[PBEsol] Li2MnF5 in C2/c, +1% uniaxial strain along [010] (remark: not the ground state): maximum first-shell F–neighbour separation r_max = 2.255 angstrom, strain averaged over the two transverse directions = -0.375 %
[HSE06@PBE] CsKSn2Cl6 in P4/mmm: computed electronic band gap = 1.1 eV